First-principles data

AMSET (r2SCAN's bands fitted to HSE06's, with spin-orbit coupling) gives quicklime (P63/mmc, no. 194) (temperature: 300, bands: hse06, carriers: holes, doping: 19) a mobility of holes at 300 K by AMSET of 16 cm²/(V s), a mobility of holes at 300 K by AMSET along the second-best axis of 11 cm²/(V s), a share of polar phonons in the pure crystal's scattering of holes at 300 K of 98 %, a rate at which polar phonons scatter holes in the pure crystal at 300 K of 81.8 per ps, a mobility with 10¹⁹ holes per cm³ at 300 K by AMSET of 18 cm²/(V s) and a conductivity with 10¹⁹ holes per cm³ at 300 K by AMSET of 29 S/cm. AMSET (r2SCAN's bands fitted to HSE06's, with spin-orbit coupling) predicts that Al2GeI2 (I-4m2, no. 119) (temperature: 300, bands: hse06, carriers: holes, doping: 19) has a mobility of holes at 300 K by AMSET of 30 cm²/(V s), a mobility of holes at 300 K by AMSET along the second-best axis of 44 cm²/(V s), a share of polar phonons in the pure crystal's scattering of holes at 300 K of 71 %, a rate at which polar phonons scatter holes in the pure crystal at 300 K of 75.8 per ps, a mobility with 10¹⁹ holes per cm³ at 300 K by AMSET of 29 cm²/(V s) and a conductivity with 10¹⁹ holes per cm³ at 300 K by AMSET of 46 S/cm. AMSET in r2SCAN with spin-orbit coupling predicts that CaMgAsI (P-3m1) (temperature: 300, carriers: holes, doping: 19) has a mobility of holes at 300 K by AMSET of 19 cm²/(V s) and a Seebeck coefficient with 10¹⁹ holes per cm³ at 300 K by AMSET of 322 μV/K. AMSET without the carriers' screening of phonons (r2SCAN's bands fitted to HSE06's, with spin-orbit coupling) gives InGa2AsTe3 (Cm) (temperature: 300, bands: hse06, carriers: holes, doping: 19) a mobility of holes at 300 K by AMSET of 151 cm²/(V s), a mobility of holes at 300 K by AMSET along the second-best axis of 119 cm²/(V s), a share of polar phonons in the pure crystal's scattering of holes at 300 K of 92 %, a rate at which polar phonons scatter holes in the pure crystal at 300 K of 28.2 per ps, a mobility with 10¹⁹ holes per cm³ at 300 K by AMSET of 78 cm²/(V s) and a conductivity with 10¹⁹ holes per cm³ at 300 K by AMSET of 125 S/cm. AMSET without the carriers' screening of phonons (r2SCAN's bands fitted to HSE06's, with spin-orbit coupling) gives BaAlSiH (P3m1, no. 156) a mobility of holes at 300 K by AMSET of 78 cm²/(V s), a peak power factor with holes at 300 K by AMSET of 12.5 μW/(cm K²), a Seebeck coefficient with 10¹⁹ holes per cm³ at 300 K by AMSET of 297 μV/K, a conductivity with 10¹⁹ holes per cm³ at 300 K by AMSET of 69 S/cm, a peak figure of merit with holes at 300 K for an assumed lattice of 0.25 and a mobility of holes at 300 K by AMSET along the second-best axis of 95 cm²/(V s). AMSET in r2SCAN with spin-orbit coupling gives ordered AuBr0.5Cl0.5 (Cmm2, no. 35) (temperature: 300, carriers: holes, doping: 19) a mobility of holes at 300 K by AMSET of 57 cm²/(V s) and a Seebeck coefficient with 10¹⁹ holes per cm³ at 300 K by AMSET of 289 μV/K. AMSET (r2SCAN's bands fitted to HSE06's, with spin-orbit coupling) predicts that ordered Mg0.5Zn0.5O (Pmc21, no. 26) (temperature: 300, bands: hse06, carriers: holes, doping: 19) has a mobility of holes at 300 K by AMSET of 5 cm²/(V s), a mobility of holes at 300 K by AMSET along the second-best axis of 4 cm²/(V s), a share of polar phonons in the pure crystal's scattering of holes at 300 K of 50 %, a rate at which polar phonons scatter holes in the pure crystal at 300 K of 65.0 per ps, a mobility with 10¹⁹ holes per cm³ at 300 K by AMSET of 4 cm²/(V s) and a conductivity with 10¹⁹ holes per cm³ at 300 K by AMSET of 6 S/cm. AMSET in r2SCAN with spin-orbit coupling predicts that CuBe2BS4 (Pc, no. 7) (temperature: 300, carriers: holes, doping: 19) has a mobility of holes at 300 K by AMSET of 149 cm²/(V s) and a Seebeck coefficient with 10¹⁹ holes per cm³ at 300 K by AMSET of 317 μV/K.